Compound, Space group, Case, Theory, Result
L10 TiGa, P4/mmm, +0.8% biaxial strain in the (001) plane, DFT-PBEsol, lowest zone-center optical phonon frequency (negative if imaginary) 199.7 cm⁻¹
Ti4SiAl3, Cmmm, -, PET-OMAD-S (machine-learned potential), lowest zone-center optical phonon frequency (negative if imaginary) 127.9 cm⁻¹
In2GaAlS6, P-6m2, -, MACE-MPA-0 (machine-learned potential), lowest zone-center optical phonon frequency (negative if imaginary) -83.56 cm⁻¹
cubic barium zirconate, Pm-3m, -, DFT (LDA), lowest zone-center optical phonon frequency (negative if imaginary) 101.2 cm⁻¹
CdZn4SeTe4, R-3m, -, MACE-MPA-0 (machine-learned potential), lowest zone-center optical phonon frequency (negative if imaginary) -44.92 cm⁻¹
BaNiO3-type barium zirconium selenide, -, -, DFT-PBE, lowest zone-center optical phonon frequency (negative if imaginary) -55.44 cm⁻¹
Mg4CuO5, R-3m, -, MACE-MPA-0 (machine-learned potential), lowest zone-center optical phonon frequency (negative if imaginary) -59.27 cm⁻¹
TaW2, Fmmm, "under biaxial strain of +2.4% in the (001) plane, other dimensions fixed", DFT-PBE, lowest zone-center optical phonon frequency (negative if imaginary) 113.8 cm⁻¹
MgZnSe2, P3m1, +0.75% uniaxial strain parallel to [0001], DFT-PBEsol, lowest zone-center optical phonon frequency (negative if imaginary) 49.96 cm⁻¹; ⟨ε∞⟩ 5.983
RbNbO3, Amm2, on the lattice of KNbO3, DFT-PBEsol, lowest zone-center optical phonon frequency (negative if imaginary) -38.03 cm⁻¹; ⟨ε∞⟩ 5.818; long-wavelength refractive index n∞ averaged over polarisation directions 2.412
Ge2BiSbTe5, R3m, -, DFT (LDA), lowest zone-center optical phonon frequency (negative if imaginary) 28.56 cm⁻¹
MgSnN2 (magnesium tin nitride), R3m, at a pressure of 2.5 GPa, PET-OMAD-S (machine-learned potential), lowest zone-center optical phonon frequency (negative if imaginary) 121.5 cm⁻¹
Si2CGe, P-4m2, -1% biaxial strain in the (001) plane, PBE+D3(BJ), lowest zone-center optical phonon frequency (negative if imaginary) 138.6 cm⁻¹
LiPdGa2, Fm-3m, -, SevenNet-l3i5 (machine-learned potential), lowest zone-center optical phonon frequency (negative if imaginary) 110.4 cm⁻¹
Ge3Si, P-3m1, "uniaxial [0001] strain of +1.6%, laterally clamped", Tersoff (force field), lowest zone-center optical phonon frequency (negative if imaginary) 79.08 cm⁻¹
MgAg2In, Fm-3m, on the lattice of LiAg2In, DFT-PBEsol, lowest zone-center optical phonon frequency (negative if imaginary) 103.3 cm⁻¹